{"compound": "Sc2InAl2N5", "space_group": "R3m", "system": "ordered, space group R3m, 25% unlike pairs", "method": "DFT-PBEsol", "energy relative to the R-3m order with 0% unlike pairs [meV/atom]": -18.47}
{"compound": "BiSbTe3", "space_group": "R-3m", "system": "ordered, space group R-3m, 33% unlike pairs", "method": "r²SCAN+D3(BJ)", "remark": "doubtful: it includes the strain energy of another functional's geometry", "energy relative to the R-3m order with 0% unlike pairs [meV/atom]": 1.023}